Simulation summary

According to r2SCAN, Ta3AlC (Cmcm, #63) has a formation energy per atom of -0.5 eV per atom.
According to r2SCAN, Ti5Si2Sb (I4/mcm) has a formation energy per atom of -0.7 eV per atom.
According to r2SCAN, Ca2Pd2Sn (C2/c, #15) has a formation energy per atom of -0.8 eV per atom.
At the r2SCANh level, Bi23Ge2SbO40 (P1) shows a formation energy per atom of -1.3 eV per atom.
According to HSE06, Si2BP (I-42d, #122) has a formation energy per atom of -0.2 eV per atom.
According to r2SCAN, SrCoAl4 (Pmma, #51) has a formation energy per atom of -0.4 eV per atom.
According to r2SCAN, Cu2B2TeS3 (C2, #5) has a formation energy per atom of -0.3 eV per atom.
At the r2SCAN+rVV10 level, BaCu3Se3 (Pm-3n) shows a formation energy per atom of -0.8 eV per atom.
According to r2SCAN, Hf6CO (P-31c, #163) has a formation energy per atom of -1.0 eV per atom.
At the HSE06 level, La2W3O12 (C2/c) shows a formation energy per atom of -2.7 eV per atom. In the lab, it shows a formation enthalpy of -4540 kJ/mol.
At the r2SCAN+rVV10 level, Ag4Cd3Sn2Se9 (P1, #1) (spin polarization neglected) shows a formation energy per atom of -0.4 eV per atom.
At the r2SCAN level, Na16Pt7TiH16F64 (C2/m, #12) shows a formation energy per atom of -2.2 eV per atom.
According to r2SCAN+rVV10, 2H-vanadium disulfide has a formation energy per atom of -1.1 eV per atom.
According to r2SCAN, Ga36ON36 (Cm, #8) (spin polarization neglected) has a formation energy per atom of -0.6 eV per atom.
At the r2SCAN+rVV10 level, HgCd4Te5 (R3m) shows a formation energy per atom of -0.4 eV per atom.
According to LDA, ZrTi2 (P6/mmm, #191) has a formation energy per atom of 0.0 eV per atom.
According to r2SCAN, Zr6AlN (R-3, #148) has a formation energy per atom of -0.6 eV per atom.
At the r2SCAN level, NbMn3Pd12 (P4/mmm, #123) shows a formation energy per atom of -0.4 eV per atom.
At the r2SCAN level, HfTiP (Pnma) shows a formation energy per atom of -1.2 eV per atom.
At the r2SCAN level, Nb2RuIr3 (Cmmm, #65) shows a formation energy per atom of -0.6 eV per atom.
According to HSE06, ZnGa8V7O24 (P-3m1) has a formation energy per atom of -2.2 eV per atom.
At the r2SCAN level, Li2ZnSiS4 (Pna21, #33) shows a formation energy per atom of -1.2 eV per atom.
According to r2SCAN, Y2FeCo2 (Immm, #71) has a formation energy per atom of -0.1 eV per atom.
At the r2SCAN+rVV10 level, CuAl5O8 (F-43m, #216) shows a formation energy per atom of -3.0 eV per atom.